DFT results

Task: estimate the DFT (PBE) result for Ga5AlPN2As3 (Pm, No. 6) (remark: doubtful: it includes the strain energy of another functional's geometry).
Answer: energy of mixing from Ga5AlP3As3 and Ga5AlN3As3 in the Pm structure 56.36 meV/atom

Task: estimate the SCAN result for Ga5AlP2NAs3 (Pm) (remark: doubtful: it includes the strain energy of another functional's geometry).
Answer: energy of mixing from Ga5AlP3As3 and Ga5AlN3As3 in the Pm structure 46.02 meV/atom